Calculated properties

We ran r2SCAN+rVV10 on Sn8Ge4Pb3Si (space group P3m1) (remark: doubtful: it includes the strain energy of another functional's geometry) and found that its ΔH_mix relative to Sn2GeSi (P3m1) and Sn2GePb (P3m1) is -5.318 meV/atom.